formula  symmetry  theory  remark  result
HfZrTi2P2  I4mm  PET-OMat-S (machine-learned potential)  -  bulk modulus 152 GPa
Cu3 Ir1 Ti4  P4mm, tetragonal  DFT (PBEsol)  without LO-TO splitting  ω_max(Γ) 306 1/cm